N on O's site in amorphous In-Ga oxide (In:Ga = 2:1), mean over 3 sites with 4 In around the replaced O by HSE06 (remark: a learned potential made the glass; not checked against measurements, and a related check on crystals missed; a single hole may be bound too weakly) => (+/0) charge transition level below the CBM 0.52 eV, (0/-) charge transition level below the CBM 0.72 eV, (+/0) charge transition level above the VBM 1.94 eV, (0/-) charge transition level above the VBM 1.73 eV
Be + Ta system (two neutral atoms in free space), lowest potential curve found, separated-atom asymptote set to zero by scalar-relativistic MP2 (remark: not checked against measurements) => interaction energy at a separation of 0.45 Å 638.3 eV, interaction energy at a separation of 0.5 Å 464.8 eV, interaction energy at a separation of 0.6 Å 261.8 eV